Simulation summary

At the DFT (r2SCAN) level, ErS2 [P21/c] (absolute temperature 300 K) shows a 50% thermal conductivity accumulation frequency at 100 nm grain size of 64 cm-1 and a 90% thermal conductivity accumulation frequency at 100 nm grain size of 169 cm-1.